{"compound": "single Bi atom adsorbed at an A-type, square-microfaceted step of Hf(0001)", "method": "transition-state theory on PBEsol", "remark": "the same calculation in r2SCAN+rVV10 missed its lab check on barriers", "rate per path of hopping on the terrace (25 °C) [s⁻¹]": 3.3e+10}
{"compound": "isolated Zn atom adsorbed at the B-type ledge of Ru(0001) (triangular microfacet geometry)", "method": "transition-state theory on RPBE with PBEsol's prefactor", "remark": "the same calculation in r2SCAN+rVV10 missed its lab check on barriers; only a scale, as the barrier is under 3 kT", "rate per path of hopping on the terrace (100 °C) [s⁻¹]": 1.5e+11, "rate per path of hopping on the terrace (250 °C) [s⁻¹]": 3.1e+11, "rate per path of hopping on the terrace (400 °C) [s⁻¹]": 4.6e+11}
{"compound": "a single Ag adatom at an A step (with a square microfacet) of Pt(111)", "method": "transition-state theory on RPBE with PBEsol's prefactor", "remark": "the same calculation in r2SCAN+rVV10 missed its lab check on barriers", "rate per path of hopping on the terrace (25 °C) [s⁻¹]": 3.7e+10}
{"compound": "isolated Zn atom adsorbed at the B-type ledge of Ir(111) (triangular microfacet geometry)", "method": "transition-state theory on r2SCAN+rVV10", "remark": "this method missed its lab check on barriers; the program warned about an electronic state", "rate per path of hopping on the terrace (25 °C) [s⁻¹]": 3.9e+09, "rate per path of hopping on the terrace (100 °C) [s⁻¹]": 1.4e+10, "rate per path of hopping on the terrace (250 °C) [s⁻¹]": 5.9e+10}
{"compound": "Zr monomer at a close-packed step on Rh(100)", "method": "transition-state theory on PBEsol", "remark": "the same calculation in r2SCAN+rVV10 missed its lab check on barriers", "rate per path of hopping on the terrace (25 °C) [s⁻¹]": 0.032, "rate per path of hopping on the terrace (100 °C) [s⁻¹]": 19, "rate per path of hopping on the terrace (250 °C) [s⁻¹]": 28000, "rate per path of hopping on the terrace (400 °C) [s⁻¹]": 1.6e+06}
{"compound": "Mg monomer at an A step, the kind with square microfacets, on Mg(0001)", "method": "transition-state theory on PBEsol with r2SCAN+rVV10's prefactor", "remark": "the same calculation in r2SCAN+rVV10 missed its lab check on barriers; only a scale, as the barrier is under 3 kT", "rate per path of hopping on the terrace (25 °C) [s⁻¹]": 3e+11, "rate per path of hopping on the terrace (100 °C) [s⁻¹]": 3.9e+11, "rate per path of hopping on the terrace (250 °C) [s⁻¹]": 5.3e+11, "rate per path of hopping on the terrace (400 °C) [s⁻¹]": 6.3e+11}
{"compound": "single Al adatom at an Ag-substituted B-type step of Al(111), with every second edge atom replaced by Ag", "method": "transition-state theory on PBEsol with r2SCAN+rVV10's prefactor", "remark": "the same calculation in r2SCAN+rVV10 missed its lab check on barriers; the adatom is metastable, as it's lower once it enters or rearranges the surface; the added element's arrangement is assumed", "rate per path of hopping on the terrace (25 °C) [s⁻¹]": 1.2e+10, "rate per path of hopping on the terrace (100 °C) [s⁻¹]": 3.4e+10}
{"compound": "isolated Ag atom adsorbed at the B-type ledge of Os(0001) (triangular microfacet geometry)", "method": "transition-state theory on r2SCAN+rVV10", "remark": "this method missed its lab check on barriers; only a scale, as the barrier is under 3 kT", "rate per path of hopping on the terrace (100 °C) [s⁻¹]": 6.7e+10, "rate per path of hopping on the terrace (250 °C) [s⁻¹]": 1.5e+11, "rate per path of hopping on the terrace (400 °C) [s⁻¹]": 2.4e+11}
{"compound": "Cu monomer at a close-packed step on Pd(100)", "method": "transition-state theory on RPBE with PBEsol's prefactor", "remark": "the same calculation in r2SCAN+rVV10 missed its lab check on barriers; the slab's magnetism may be an artefact", "rate per path of hopping on the terrace (25 °C) [s⁻¹]": 190, "rate per path of hopping on the terrace (100 °C) [s⁻¹]": 22000, "rate per path of hopping on the terrace (250 °C) [s⁻¹]": 5.1e+06, "rate per path of hopping on the terrace (400 °C) [s⁻¹]": 1e+08}